Simulation summary

compound & symmetry & case & theory & remark & result \\
\hline
Cu3PS4 & P-43m & neutral P-on-Cu antisite, 32-atom cell & DFT (r2SCAN) & - & average nearest-neighbor outward relaxation at the defect site -0.115 Å; maximum displacement of a host atom from its unrelaxed position 1.027 Å \\
Ruddlesden-Popper Ba$_2$ZrO$_4$ & I4/mmm & substitutional vanadium on the zirconium site, 1 of 5 replaced & DFT (PBEsol) & - & total magnetization of the cell 1 μB; max. atomic spin moment m$_s$ 0.754 μB \\
LaScO3 & P21/m & neutral Sc-on-La antisite, 30-atom cell, from the pure elements & hybrid DFT (HSE06) & - & energy of formation 0.94 eV \\
Sc8CS4 & R-3m & neutral Ar interstitial, 26-atom cell, from the pure elements & DFT (PBEsol) & - & energy of formation 3.73 eV \\
Al1 Cu2 Ti1 & Fm$\bar{3}$m & point defect Re$_\text{Cu}$, 6.25% Re doping & r²SCAN+rVV10 & - & density of states within about 0.4 eV of the Fermi energy 0.394 states/eV per atom \\
Sn1 Ti2 & P6$_3$/mmc & point defect Mg$_\text{Sn}$, 1 of 12 replaced & DFT (PBEsol) & doubtful & substitution energy 1.87 eV \\
Cu2InAlS4 & I-42m & (100) surface, 8.1 Å film & DFT (PBEsol) & - & valence band maximum below the vacuum level 4.97 eV \\
Ag3 S4 Zr1 & P$\bar{4}$3m & point defect V$_\text{Ag}^{×}$, 32-atom host supercell & MVS & - & density of states within about 0.4 eV of the Fermi energy 0.692 states/eV per atom \\
MgHf2O5 & Cmcm & - & DFT (PBEsol) & - & atomic volume 13.1 Å^3/atom \\
Ga4 Rh5 Ti1 (101) surface & P4/mmm & 11.5 Å thick film & r²SCAN+D3(BJ)-ATM & - & surface energy per unit area 2.41 J/m^2 \\
BaPb3O4 & Pm & - & r²SCAN+D3(BJ) & - & directional harmonic mean hole mass ⟨1/m$_h$*⟩⁻¹ 0.991 m0 \\
Au2 Mo1 Ni1 (110) surface & P4mm & 3.9 Å thick film & DFT (PBEsol) & - & WF 4.92 eV \\
Cs1 Cu1 Se3 Zr1 & Cmcm & point defect V$_\text{Zr}^{×}$, 36-atom host supercell & vdW-DF-cx & doubtful: the moment doesn't fit the electron count, so bands are partly filled on this k-mesh & total magnetization of the cell 0.663 μB; max. atomic spin moment m$_s$ 0.057 μB \\
Ge7 Si2 Sn3 & P3m1 & point defect V$_\text{Ge}^{×}$ (site 2 of 7), 36-atom supercell, referenced to the pure elements & vdW-DF-cx & doubtful: it includes the strain energy of another functional's geometry & energy of formation 1.60 eV \\
Ga1 Mg3 Pd12 & P4/mmm & point defect Cu$_\text{Pd}$ (site 4 of 5), 1 of 24 replaced & DFT (PBEsol) & - & density of states within about 0.4 eV of the Fermi energy 0.786 states/eV per atom \\
Pb4SnSe4Te & Cm & (010) surface, 8.7 Å film & SG4 & - & valence band maximum below the vacuum level 4.38 eV \\
Rb4ThSe4 & P-1 & - & hybrid DFT (HSE06) & - & cell length a 4.580 Å; b-axis lattice constant 8.442 Å; unit cell dimension c 10.33 Å; crystal density 4.028 g cm⁻³; mean distance to the closest neighbouring atom 3.108 Å; average nearest-neighbor distance around Rb (CN = 4) 3.377 Å \\
B2 C1 Ni2 Sc1 & - & (100) film, roughly 8 angstroms thick, using the ordered phase's crystallographic axes & hybrid DFT (HSE06) & - & calculated energy band gap 0.00 eV \\
Ca1 La2 Zn3 & P4/mmm & point defect Li$_\text{Zn}$ (next to 4 Ca and 4 La), 1 of 12 replaced & DFT (r2SCAN) & - & cell length a 3.740 Å; unit cell dimension c 11.21 Å; mean distance between the dopant and its 8 nearest neighbours 3.327 Å; volume change per atom 0.695 % \\
Cr1 F1 O4 Y1 & C2/m & point defect Br$_\text{O}$ (site 1 of 3), 1 of 16 replaced & DFT (PBEsol) & doubtful & calculated maximum gap around the Fermi energy 1.778 eV \\
CuInHf2O6 & R3 & neutral Cu vacancy, 70-atom cell, from the pure elements & rVV10 & - & energy of formation -0.34 eV \\
Cu1 Mg1 Sb1 & Cmc2$_1$ & point defect Sn$_\text{Sb}$, 1 of 8 replaced & DFT (r2SCAN) & - & density of states within about 0.4 eV of the Fermi energy 0.124 states/eV per atom \\
Co3 V1 & Pm$\bar{3}$m & point defect Pd$_\text{V}$, 1 of 8 replaced & DFT (r2SCAN) & - & substitution energy 2.87 eV \\
C4 Nb3 Ta1 Ti1 & Cm & - & DFT (PBEsol) & - & density of states within about 0.4 eV of the Fermi energy 0.427 states/eV per atom; excess enthalpy over a mechanical mixture of I4/m TiNb$_4$C$_4$ and I4/m TiTa$_4$C$_4$ -1.526 meV per atom \\